Computed values

formula & space group & case & theory & strain energy [meV/atom] & uniaxial stress σ (positive in tension) [GPa] \\
\hline
TaNbO$_5$ & Pm & under uniaxial strain of -1.5% in the [001] direction & PBE & 1.367 & -1.895 \\